DFT results

Ti2Co3NiAl10 (Amm2, No. 38) / r2SCAN meta-GGA / mean atomic volume: 13.5 A^3/atom
WMo3Ge5Si3 (P4mm, No. 99), neutral vacancy on the W sublattice (V_W), 48-atom cell, from the pure elements / r2SCAN meta-GGA / formation enthalpy: 2.92 eV
orthorhombic YFeO3 (Pnma), (100) surface, 8.3 Å film / HSE06 hybrid DFT (remark: doubtful: the run may have ended in a false, metastable or unconverged electronic or spin state) / electron affinity χ: 3.56 eV
Cs2U2O6BrCl (Pm) / DFT (PBEsol) / static relative permittivity: 10.5
La2Pt6Zn, (0001) film, about 12 Å thick (on the ordered crystal's own axes), with Ni for the outermost Pt / r2SCAN meta-GGA / work function: 4.33 eV
Pd2Sn (P-62m, No. 189), substitutional Pb on the Sn site (Pb_Sn) (11-fold site), 11.1% Pb / r²SCAN-L (remark: doubtful) / D(E) averaged from about 0.4 eV below to about 0.4 eV above E_F: 0.300 states/eV per atom
strontium hafnate (Cmcm, No. 63), substitutional Ce on the Sr site (Ce_Sr) (4-fold site), 1 in 8 / HSE06 hybrid DFT (remark: doubtful: it includes the strain energy of another functional's geometry) / substitution energy E_sub: 0.60 eV
CdBiAsO5 (P-1) / DFT (PBEsol) / lowest photon energy hν with α ≥ 10 μm⁻¹: 3.644 eV / 589 nm reflectivity: 15.72 % / refractive index at 589 nm: 2.314 / extinction coefficient k at 589 nm: 0.000 / refractive index at 193 nm: 1.869 / extinction coefficient k at 193 nm: 1.131
Y4Ru2Ag, (0001) film, about 8 Å thick (on the ordered crystal's own axes), with La for the outermost Y / DFT (PBEsol) / D(E) averaged from about 0.2 eV below to about 0.2 eV above E_F: 0.538 states/eV per atom
kutnahorite (CaMnC2O6), substitutional Bi on the Ca site (Bi_Ca), 1 in 4 / HSE06 hybrid DFT / calculated largest energy gap near the Fermi level: 2.828 eV / calculated energy separation between the highest filled and lowest empty states: 0.737 eV / total spin moment m_s of the cell: 19 Bohr magnetons / maximum atom-resolved spin moment: 4.614 Bohr magnetons
HfPt2Au (P4/mmm), (110) surface, 4.9 Å film / HSE06 hybrid DFT (remark: doubtful) / D(E) averaged from about 0.2 eV below to about 0.2 eV above E_F: 0.323 states/eV per atom
Ti2ZrMoC4 (R3m), Lu substituting for Zr, 1 in 4 / r2SCAN meta-GGA / a-axis lattice constant: 3.130 angstrom / c-axis length: 30.83 angstrom / ⟨d_NN⟩ (dopant site, 6-fold coordination): 2.322 angstrom / ΔV/V (per-atom volumes): 0.340 %
Ca5Mg4Y (101) (P4/mmm, No. 123), 3.8 Å film / HSE06 hybrid DFT / work function: 3.05 eV
V2CrCo (P4/mmm, No. 123) / PET-OMat-S (machine-learned potential) / B_0: 202 GPa
SrO3 (Aea2, No. 41) / HSE06 hybrid DFT (remark: doubtful: it includes the strain energy of another functional's geometry) / ΔH_f: -1.42 eV per atom
HfV3Co4Si4 (Pm, No. 6) / DFT (PBEsol) / D(E) averaged from about 0.4 eV below to about 0.4 eV above E_F: 0.775 states/eV per atom / ΔE_mix vs. Pnma HfCoSi and Pnma VCoSi: 17.09 meV/atom
BaSnO3 (R-3), (11-20) surface, 11.4 Å film / rMS-RPBEl (remark: doubtful: it includes the strain energy of another functional's geometry) / surface energy per unit area: 0.47 J m-2
RaBiO2I (Cmcm, No. 63), substitutional Te on the I site (Te_I), 1 in 8 / HSE06 hybrid DFT (remark: doubtful: two programs disagree under PBEsol) / maximum atom-resolved spin moment: 0.733 Bohr magnetons
Ta5W2CN6 (P3m1, No. 156), substitutional Nb on the Ta site (Nb_Ta) (site 3 of 5), 20% Nb / DFT (PBEsol) / D(E) averaged from about 0.4 eV below to about 0.4 eV above E_F: 0.304 states/eV per atom
Sc3NO3 (P21/m) / DFT-LDA (remark: doubtful) / effective mass of electrons: 0.42 mₑ
ZrPtGa2 (Pnma, No. 62), neutral vacancy on the Ga sublattice (V_Ga) (next to 3 Ga, 2 Pt and 4 Zr), 32-atom cell / r2SCAN meta-GGA / D(E) averaged from about 0.4 eV below to about 0.4 eV above E_F: 0.333 states/eV per atom
magnesium orthogermanate (Fddd, No. 70) / rev-vdW-DF2 / effective mass of electrons: 0.34 mₑ
Co4Ga3Sn (R-3m, No. 166) / r2SCAN meta-GGA / D(E) averaged from about 0.4 eV below to about 0.4 eV above E_F: 0.412 states/eV per atom / spin polarization near the Fermi level: 8.30 % / maximum atom-resolved spin moment: 0.837 Bohr magnetons
NiHfAs2, (001) film, about 13 Å thick (on the ordered crystal's own axes), with Sb for the outermost As / HSE06 hybrid DFT / work function: 4.54 eV